Computed values

compound & symmetry & system & functional & theoretical minimum direct band gap [eV] \\
\hline
In2Ga3Al3N8 & Pm & Pm order with 53% unlike pairs & HSE06@PBE & 2.235 \\